First-principles data

Q: What does DFT (PBEsol) give for monoclinic gadolinium gallium oxide GdGaO3 (space group C2/m) (remark: doubtful: the cell and its end members may not have kept one structure)?
A: The alloy formation enthalpy from the C2/m parent compounds Ga2O3 and Gd2O3 is 126.8 meV atom⁻¹.